[r²SCAN] potassium metaarsenate in Pbcn: conduction-band effective mass = 0.60 m0
[r²SCAN] Y2MgZrO in P4/mmm: interband ε_2 at 0.5 eV = 21, interband ε_2 at 0.75 eV = 30, interband ε_2 at 1 eV = 22, interband ε_2 at 1.25 eV = 17, interband ε_2 at 1.5 eV = 19, interband ε_2 at 2 eV = 16